Calculated properties

- ordered W0.25Mo0.75O3, nanosheet, +1% in-plane uniaxial strain perpendicular to the shortest lattice vector: PET-OMat-S (machine-learned potential) E(ε) − E(0) 1.021 meV atom⁻¹, 2D uniaxial stress σ (positive in tension) 1.849 N/m
- rutile tin(IV) oxide [P4_2/mnm, #136], +1% equibiaxial strain in (001): PBEsol E(ε) − E(0) 2.010 meV atom⁻¹, mean in-plane stress (negative in compression) 2.844 GPa
- lead(II) zirconate [Pnma, #62], under uniaxial strain of +1% in the [010] direction: PET-OMat-S+D3(BJ) (machine-learned potential) E(ε) − E(0) 0.700 meV atom⁻¹, σ (uniaxial, tension positive) 1.580 GPa
- Li12Au4SO11 [Amm2], +0.75% uniaxial strain along [010]: PET-MAD-S 1.6 (machine-learned potential) E(ε) − E(0) 0.218 meV atom⁻¹, σ (uniaxial, tension positive) 0.800 GPa
- M'-yttrium orthotantalate, +0.8% equibiaxial strain in (001): MACE-MPA-0 (machine-learned potential) E(ε) − E(0) 1.043 meV atom⁻¹, mean in-plane stress (negative in compression) 1.602 GPa
- ordered PtGe0.5Si0.5 [Pmc2_1, #26], -1.5% equibiaxial strain in (001): MACE-MPA-0 (machine-learned potential) E(ε) − E(0) 5.005 meV atom⁻¹, mean in-plane stress (negative in compression) -3.378 GPa
- LiBeP [P4/nmm, #129], +1.5% (001) biaxial strain, out-of-plane dimension fixed: r2SCAN E(ε) − E(0) 3.260 meV atom⁻¹, mean in-plane stress (negative in compression) 2.839 GPa
- Si4GeC3 [P-43m], -2% uniaxial strain along [111]: PBE E(ε) − E(0) 4.821 meV atom⁻¹, σ (uniaxial, tension positive) -6.175 GPa